DFT results

1. LaWRu₄Ge₃ (I4mm): r²SCAN formation energy from the elements -0.47 eV/atom